otherwise clean GaP(110) surface, reaction CH3* + H* → CH4(g) (recombinative desorption) at two top atoms that face each other across a trough (Ga-CH3 and P-H), slab area 1.25 nm² per cell by r2SCAN+rVV10 => ZPE correction to the forward activation energy -0.07 eV, ΔZPE of the reaction to the separated products 0.03 eV
hydroxylated α-Al2O3(0001) (15.3 bridging OH nm⁻²), reaction O-H* + SiMe4 → O-SiMe3* + CH4 (first ligand exchange), slab area 1.37 nm² per cell by r2SCAN+rVV10 => vibrational zero-point contribution to the energy barrier from the adsorbed state -0.03 eV, zero-point energy correction to the transition-state energy relative to the separated reactants -0.03 eV, ΔE_ZPE for reactant adsorption before reaction 0.00 eV, ZPE correction to the reaction energy from separated reactants to separated products -0.10 eV
β-Si3N4(0001) (NH2: 6.0/nm², NH: 6.0/nm²), reaction Si-N-H* + Ti(NMe2)4 → Si-N-Ti(NMe2)3* + HNMe2 (next cycle's ligand exchange; following N-H* + SiCl4 → N-SiCl3* + HCl and then N-SiCl3* + NH3 → N-SiCl2(NH2)* + HCl and then N-SiCl2(NH2)* + NH3 → N-SiCl(NH2)2* + HCl and then N-SiCl(NH2)2* + NH3 → N-Si(NH2)3* + HCl; the grafted Si is bonded to one NH of the surface), slab area 1.50 nm² per cell by r2SCAN+rVV10 => vibrational zero-point contribution to the energy barrier from the adsorbed state -0.09 eV, zero-point energy correction to the transition-state energy relative to the separated reactants -0.10 eV, ΔE_ZPE for reactant adsorption before reaction 0.00 eV, ZPE correction to the reaction energy from separated reactants to separated products 0.00 eV
H-terminated Si(110) with one H per top-layer Si atom, etch step OH(g) → OH (on the site's own Si and its neighbour Si), with the surface's Si-Si parted (the first reaction of OH• near the Si-Si back bond of (*Si)(*SiH)2Si(OH)), 1.25 nm^2 surface supercell by r2SCAN+rVV10 => ΔZPE from the path's initial state to the transition state -0.03 eV, zero-point energy correction to the transition-state energy, relative to the separated reactants 0.12 eV, ZPVE correction to ΔE_rxn (product relative to separated reactants) 0.15 eV